NpPbAg₂I₈ (P1̄) by r2SCAN+U → mean Bader atomic volume of silver 25.0 Å^3, mean Bader atomic volume of lead 27.6 Å^3, mean Bader atomic volume of neptunium 21.6 Å^3, mean Bader atomic volume of iodine 49.9 Å^3
Ca2Ni5Zn5 (Pmmm) by r²SCAN → free-carrier plasma frequency 4.57 eV, v_F,rms 5.15 ×10⁵ m/s, ρ_0 × λ 13.1 ×10⁻¹⁶ Ω m², smallest principal plasma frequency 3.20 eV, maximum plasma frequency 6.46 eV, ρ × λ (best axis) 7.42 ×10⁻¹⁶ Ω m²
BiPd₆Ba₂As (R3̄m) by r²SCAN → mean Bader atomic volume of barium 28.3 Å^3, mean Bader atomic volume of palladium 22.5 Å^3, mean Bader atomic volume of bismuth 27.3 Å^3, mean Bader atomic volume of arsenic 17.9 Å^3
CuCsTe₃ (C2/c) by r2SCAN+rVV10 → cell volume per atom 35 A^3/atom
quartz-type boron orthophosphate (P3₁21) by r2SCAN shifted to the HSE06 gap → threshold energy for direct absorption of 1 per micrometer 10.45 eV, theoretical energy difference ΔE (absorption onset minus band gap) 1.10 eV, threshold energy for direct absorption of 10 per micrometer 10.74 eV, direct absorption coefficient at 589 nm 0.00 per μm, ideal solar cell efficiency for a 0.5 μm thick absorber with direct absorption only 0.0 %
PtNi₆Sb (Fm3̄m) by r2SCAN + spin-orbit coupling → spin-only saturation magnetization μ₀M_s 0.44 T
Pd₃CaSi₂ (P6/mmm) by r²SCAN → free-carrier plasma frequency 5.26 eV, v_F,rms 6.33 ×10⁵ m/s, ρ_0 × λ 12.2 ×10⁻¹⁶ Ω m², smallest principal plasma frequency 4.05 eV, maximum plasma frequency 7.09 eV, ρ × λ (best axis) 7.43 ×10⁻¹⁶ Ω m²
CdSrF₄ (I4₁/a) by r²SCAN → n(Cd 4d) per atom summed over filled states 10, occupied Cd 4d band center relative to the valence band maximum -4.60 eV, n(F 2p) per atom summed over filled states 5.8, occupied F 2p band center relative to the valence band maximum -1.22 eV
NaCsB₂Cl₈ (P3̄) by r2SCAN+rVV10 → splitting of the top two valence bands 0.00 eV
ZnRh₅Ti₆ (C2/m) by r²SCAN → Fermi-level density of states 0.67 per eV per atom
MnSnP₂O₈ (P2₁/m) by r2SCAN+U → mean Bader atomic volume of manganese 10.4 Å^3, mean Bader atomic volume of tin 10.2 Å^3, mean Bader atomic volume of phosphorus 2.8 Å^3, mean Bader atomic volume of oxygen 15.3 Å^3
TaTi₄Ba₅O₁₅ (Cmmm) by r2SCAN+U → ρ × λ (worst axis) 680 ×10⁻¹⁶ Ω m², transport spin polarization P_t 100 %